Calculated properties

## rhombohedral Sb$_{2}$Te$_{3}$, point defect $\mathrm{Al_{i}}$
r2SCAN+rVV10 results
Bader charge on Al for defect charge state q = +3: 2.02 e
Bader charge on Al for defect charge state q = +1: 1.90 e

## gas-phase dissociation IrMe3⁻ → IrMe2 + CH3⁻
ωB97M-V//ωB97X-D3(BJ) results
remark: not checked against measurements
energy of dissociation at 0 K: 3.13 eV

## gas-phase ion-pair formation e⁻ + BMe2Cl → BMeCl⁺ + CH3⁻ + e⁻
B2GP-PLYP-D3(BJ)//ωB97X-D3(BJ) results
remark: not checked against measurements
thermochemical onset at 0 K: 11.07 eV

## gaseous GeCl3(NMe2)
PBE0-D3(BJ) results
r$_{min}$(Ge–Cl), centre to ligand: 2.123 Å
longest center-to-ligand Ge-Cl distance: 2.145 Å
central-atom-to-ligand Ge-N distance: 1.799 Å
IAO net atomic charge on the central germanium atom: 1.11 e
atoms-in-molecules (AIM) charge of the central Ge atom: 2.03 e